Calculated properties

| crystal | symmetry | case | theory | result |
|---|---|---|---|---|
| BAs | F-43m | Cd on B's site at the B core of the 90° Shockley partial, Burgers vector 1/6⟨112⟩, line along ⟨110⟩, glide plane (111), core structure: glide set, with the double-period reconstruction, one defect per 13.5 Å of line | r²SCAN | d_NN(Cd) at the dislocation core, q = 0 2.43 angstrom; q_Löwdin(Cd) at the dislocation core, defect charge q = 0 1.32 e; Hirshfeld-projected atomic moment of cadmium at the dislocation core for defect charge 0 0.09 μ_B; distance of the lowest-energy site from the dislocation core centre, charge state 0 2.6 angstrom; excess Voronoi volume of its most stable site in the clean dislocation core, for charge state 0 7.9 % |
| hexagonal gallium nitride (GaN) | P63mc | substitutional Cd on the Ga site at a pure-edge threading dislocation (b = a), Burgers vector 1/3⟨11-20⟩, line along [0001], glide plane (1-100), core structure: 8 ring, one defect per 10.4 Å of line | r²SCAN | d_NN(Cd), bulk, q = -1 2.18 angstrom; q_Löwdin(Cd), bulk, defect charge -1 1.54 e |
| cubic silicon (Si) | Fd-3m | Cd substituting for Si at the 90° Shockley partial, Burgers vector 1/6⟨112⟩, line along ⟨110⟩, glide plane (111), core structure: glide set, with the double-period reconstruction, one defect per 15.4 Å of line | r²SCAN | d_NN(Cd) at the dislocation core, q = 0 2.51 angstrom; q_Löwdin(Cd) at the dislocation core, defect charge q = 0 1.27 e; distance of the lowest-energy site from the dislocation core centre, charge state 0 0.9 angstrom; excess Voronoi volume of its most stable site in the clean dislocation core, for charge state 0 2.3 % |